First-principles data

Q: What does PBEsol give for a (001) slab of CsI₃ (caesium triiodide) (Pnma) (10.1 Å thick layer)?
A: The EA is 4.04 eV.

Q: What does PBE give for the neutral Zr self-interstitial in Zr₃Te₂S (R32) (vs. pure elements, 24 atoms/cell) (remark: doubtful: the reference from which the result counts may be unsound)?
A: The defect formation enthalpy ΔHf is 3.93 eV.

Task: estimate the TPSS result for TaVTe5Se3 (P1).
Answer: density of states within about 0.4 eV of the Fermi energy 0.303 states/eV per atom, spin polarization around the Fermi energy -10.14 % and largest local spin magnetic moment μ_spin 0.821 μB

Task: estimate the r2SCAN result for a (110) slab of ZrSi₂ (zirconium disilicide) (Fddd) (6.6 Å thick layer).
Answer: density of states within about 0.2 eV of the Fermi energy 0.533 states/eV per atom

Task: estimate the PBEsol result for a P-for-Se substitution (next to 3 Ti) in a sheet of TaTi₂Se₆ (8.33% P substitution).
Answer: WF 5.12 eV

Q: What does r2SCAN give for Zr₂CO (P4/mmm)?
A: The density of states within about 0.2 eV of the Fermi energy is 0.346 states/eV per atom and the mean Fermi speed is 7.784 10⁵ m/s.

Q: What does HSE06@PBE give for the (11-20) surface of MgZn3O4 (P3m1) (4.8 Å film)?
A: The EA is 3.52 eV.

Q: What does r2SCAN give for the (100) surface of NiAl (C2/m) (21.4 Å film)?
A: The density of states within about 0.2 eV of the Fermi energy is 0.538 states/eV per atom.

Task: estimate the MACE-MPA-0+D3(BJ) (machine-learned potential) result for Sn substituting for Ga in InGaN2 (R3m) (1 in 7).
Answer: energy of substitution 1.04 eV

Task: estimate the r2SCAN result for a neutral O vacancy defect (site 3 of 3) in In₄O₃Te₃ (P1) (vs. pure elements, 30 atoms/cell) (remark: doubtful: the cell's symmetry or starting geometry may have kept it from a lower structure).
Answer: defect formation enthalpy ΔHf 4.24 eV

Q: What does PBE+D3 give for the (11-20) Ga₂SbBi surface (R3m) (11.2 Å thick layer)?
A: The EA is 4.15 eV.

Q: What does PBEsol give for the (010) In₃PAsSb surface (Cm) (6.5 Å thick layer)?
A: The IP is 4.90 eV.

Q: What does r2SCAN give for famatinite-type Cu₃SbSe₄?
A: The unit-cell edge length a is 5.663 Å and the c-axis lattice parameter is 11.29 Å.
In experiments on it, a = 5.654, c = 11.256 Å (tetragonal).

Task: estimate the PBEsol result for the (001) alpha-germanium surface (film thickness: 8.5 Å, termination: H).
Answer: IP 4.78 eV

Q: What does HSE06 give for rutile HfO2 (P42/mnm)?
A: The calculated E_gap is 5.58 eV.
When HfO2 (phase not stated) is measured, the band gap is 5.8 eV (approximate).

Q: What does EAM (force field) give for CoPt3Ni2 (P4/mmm)?
A: The mean atomic volume is 12.7 Å³ per atom.

Q: What does optB88-vdW give for the (11-20) IrNi₃ surface (R-3m) (6.5 Å thick layer)?
A: The WF is 4.51 eV.

Q: What does PBE give for the (001) surface of Co2SbAsS2 (P21) (17.2 Å film)?
A: The mean NN distance is 2.300 Å, the slab thickness between the outermost nuclei is 15.96 Å and the shortest interatomic distance is 2.145 Å.

Task: estimate the r2SCAN result for a (110) slab of MgO (magnesium monoxide) (approximately 10 Å thick).
Answer: calculated direct gap Eg,dir 2.690 eV

Q: What does PBEsol give for the (100) Pt₃Se₄Te₂ surface (C2/m) (13.4 Å thick layer)?
A: The WF is 5.27 eV.

Q: What does PBE give for Sn3Ge6Se2S4Te3 (Cm) (remark: doubtful)?
A: The hole effective mass (harmonic mean over directions) is 0.152 m_0.

Q: What does r2SCAN give for the (100) VWN₂ surface (Imm2) (7.1 Å thick layer)?
A: The calculated E_gap is 0.00 eV.

Task: estimate the PBEsol result for ordered HfTa₀.₅Nb₀.₅B₄ (Pmmm).
Answer: mass per unit volume 10.58 g/cc, mean NN distance 2.015 Å, unit-cell edge length a 3.106 Å, unit-cell edge length b 5.387 Å, c-axis lattice parameter 6.729 Å and mean separation ⟨d⟩ between hafnium and its 12 closest neighbors 2.483 Å

Q: What does PBEsol give for the (100) TiVGeSi₃ surface (C2) (8.2 Å thick layer)?
A: The γ_surf is 2.01 J/m^2.

Task: estimate the r2SCAN result for the (110) surface of CaMgGe (F-43m) (19.2 Å film).
Answer: IP 3.72 eV

Q: What does PET-OMat-S (machine-learned potential) give for the (11-20) RuPt surface (P-6m2) (5.5 Å thick layer)?
A: The γ_surf is 2.29 J/m^2.

Q: What does PBE give for O substituting for N (next to 3 Si) in Ge3Si3N8 (P-6) (1 in 16)?
A: The energy of substitution is 0.33 eV.

Q: What does PBE give for In₆C₃TeS₂ (Cm)?
A: The formation energy from the elements is 0.31 eV atom⁻¹.

Task: estimate the PET-OMat-S (machine-learned potential) result for CdNiS₂ (P3m1).
Answer: GH 15.80 GPa, Hill Young's modulus EH 43.82 GPa, elastic stiffness constant C11 85.14 GPa, elastic stiffness constant C12 54.14 GPa, elastic stiffness constant C13 45.61 GPa and elastic stiffness constant C33 123.2 GPa

Task: estimate the PBEsol+D3(BJ) result for the (100) surface of Au3CuSn4 (C2/m) (16.1 Å film).
Answer: WF 4.60 eV

Task: estimate the PBEsol result for a Ga-for-Si substitution (next to 1 Mo, 3 Nb, 9 Si and 1 Ti) in TiNb₂MoSi₈ (C222) (1 in every 16 substituted).
Answer: density of states within about 0.4 eV of the Fermi energy 0.379 states/eV per atom

Task: estimate the r2SCAN result for In₆Ga₆As₂PSb₉ (P1).
Answer: mass per unit volume 5.489 g/cc, mean NN distance 2.590 Å, unit-cell edge length a 8.801 Å, unit-cell edge length b 9.821 Å, c-axis lattice parameter 9.821 Å and mean separation ⟨d⟩ between arsenic and its 4 closest neighbors 2.622 Å